Computed values

## La2AlSi [P21/m]
DFT (r2SCAN) results
electrons per atom (filled shells, Si 3p): 3.0
band centre from the Fermi level (filled shells, Si 3p): -2.15 eV

## MnYb2H6 [Fm-3m, cubic]
DFT (r2SCAN) results
electrons per atom (filled shells, Yb 5d): 1.8
band centre from the Fermi level (filled shells, Yb 5d): -4.23 eV
electrons per atom (filled shells, Yb 4f): 13.5
band centre from the Fermi level (filled shells, Yb 4f): -0.99 eV
electrons per atom (filled shells, Mn 3d): 6.2
band centre from the Fermi level (filled shells, Mn 3d): -1.13 eV

## Sc7Hf2 [P-31m]
DFT (r2SCAN) results
electrons per atom (filled shells, Sc 3d): 1.8
band centre from the Fermi level (filled shells, Sc 3d): -0.96 eV
electrons per atom (filled shells, Hf 5d): 3.2
band centre from the Fermi level (filled shells, Hf 5d): -1.12 eV

## Ba3PS [P2_1/m, monoclinic]
r2SCAN+rVV10 results
electrons per atom (filled shells, Ba 5p): 6.0
band centre from the valence band top (filled shells, Ba 5p): -13.81 eV
electrons per atom (filled shells, P 3p): 5.0
band centre from the valence band top (filled shells, P 3p): -1.33 eV
electrons per atom (filled shells, S 3p): 5.4
band centre from the valence band top (filled shells, S 3p): -3.20 eV

## Na4UPu3S8 [R-3m]
DFT (r2SCAN) results
electrons per atom (filled shells, S 3p): 4.7
band centre from the valence band top (filled shells, S 3p): -3.50 eV

## C16H12CoN8 [P-1, triclinic]
r2SCAN+rVV10 results
electrons per atom (filled shells, Co 3d): 7.2
band centre from the valence band top (filled shells, Co 3d): -2.04 eV
electrons per atom (filled shells, C 2p): 2.6
band centre from the valence band top (filled shells, C 2p): -5.36 eV
electrons per atom (filled shells, N 2p): 3.6
band centre from the valence band top (filled shells, N 2p): -5.01 eV

## Na3In3USe8 [R-3m]
r2SCAN+rVV10 results
electrons per atom (filled shells, In 5s): 1.0
band centre from the valence band top (filled shells, In 5s): -6.36 eV
electrons per atom (filled shells, In 5p): 1.6
electrons per atom (filled shells, U 6d): 2.3
electrons per atom (filled shells, U 5f): 2.9
band centre from the valence band top (filled shells, U 5f): -0.56 eV

## NpPaK2Se4 [P2/m, monoclinic]
r2SCAN+rVV10 results
electrons per atom (filled shells, Np 5f): 4.2
band centre from the Fermi level (filled shells, Np 5f): -1.38 eV
electrons per atom (filled shells, Se 4p): 4.7
band centre from the Fermi level (filled shells, Se 4p): -3.79 eV

## RuLa2Ba [R3m, rhombohedral]
DFT (r2SCAN) results
electrons per atom (filled shells, Ru 4d): 7.5
band centre from the Fermi level (filled shells, Ru 4d): -1.74 eV

## Bi7O20P4 [P-1, triclinic]
DFT (r2SCAN) results
electrons per atom (filled shells, O 2p): 4.9
band centre from the valence band top (filled shells, O 2p): -5.39 eV

## NpLaNa2S4 [P2/m, monoclinic]
DFT (r2SCAN) results
electrons per atom (filled shells, S 3p): 4.8
band centre from the valence band top (filled shells, S 3p): -3.16 eV

## CeYCu2Si2 [P-3m1]
DFT (r2SCAN) results
electrons per atom (filled shells, Ce 5d): 2.2
band centre from the Fermi level (filled shells, Ce 5d): -2.47 eV
electrons per atom (filled shells, Ce 4f): 1.1
band centre from the Fermi level (filled shells, Ce 4f): -0.30 eV
electrons per atom (filled shells, Y 4d): 2.0
band centre from the Fermi level (filled shells, Y 4d): -2.68 eV